DFT results

[HSE06 on r2SCAN geometries] amorphous InGaZnO4 (cooled at 270 K/ps), O atom (bonded to 3 Ga; 3.15 Å from the defect) at interstitial H (charge -1; as H on metal; nearest metals Zn at 1.7 Å, In at 1.9 Å, Ga at 2.9 Å, In at 3.1 Å and Ga at 3.5 Å) (remark: such values missed their lab check; a learned potential made the glass; usually not the lowest form at this charge; includes a lasting rearrangement of the glass): electric quadrupole coupling constant C_Q of the O-17 nucleus = 5.40 MHz